Simulation summary

r2SCAN run on V3Cr2Al2C3 [No. 166] finished: mass per unit volume = 5.11 g cm⁻³, energy relative to the most stable decomposition products = 49 meV/atom, atomisation energy per atom = 5.51 eV/atom, electronic DOS g(E_F) = 0.57 per eV per atom
r2SCAN run on LiCo2Se2 [No. 115] finished: mass per unit volume = 5.03 g cm⁻³, energy relative to the most stable decomposition products = 119 meV/atom, atomisation energy per atom = 3.71 eV/atom, electronic DOS g(E_F) = 0.39 per eV per atom
PBE run on SrBeSi [P63/mmc] finished: mass per unit volume = 3.20 g cm⁻³, atomisation energy per atom = 3.57 eV/atom, electronic DOS g(E_F) = 0.30 per eV per atom
PBE run on CrSCl [I41md] finished: mass per unit volume = 3.24 g cm⁻³, energy relative to the most stable decomposition products = 36 meV/atom, atomisation energy per atom = 3.77 eV/atom